Simulation summary

Q: What does r²SCAN+rVV10 give for an MFM capacitor at V = 0 (film: Pca21 HfO₂ (111), both electrodes: Ru (0001)) (6 cation planes thick, hcp Ru strained to fit the film, abrupt single-domain model, polarization counted from cubic fluorite, with 1/2 O removed and 1/2 F added for each outermost cation at its top interface, polarized away from the top interface, at the interface that the polarization points away from) (remark: not checked against measurements)?
A: The areal density of contacts from the film's Hf to the electrode's Ru is 29.0 per nm², the shortest length of contacts from the film's Hf to the electrode's Ru is 2.91 Å and the mean length of contacts from the film's Hf to the electrode's Ru is 3.41 Å.